DFT results

Zn5SSe2Te2 (space group R3m, rhombohedral), [11-20] axis strained uniaxially by +1.2% by PBE (remark: doubtful: the differences between the cells may be largely numerical noise or rounding) → hole mass (harmonic mean over directions) 0.193 m_e
HfZrS4 (space group P3m1, trigonal) by r2SCAN+rVV10 → hole mass (harmonic mean over directions) 0.815 m_e
KMgCO3F (space group P-6m2) by PBE (remark: doubtful) → hole mass (harmonic mean over directions) 1.753 m_e
AlBN2 (space group R3m, rhombohedral), [0001] axis strained uniaxially by +0.5% by SCAN (remark: doubtful) → hole mass (harmonic mean over directions) 0.676 m_e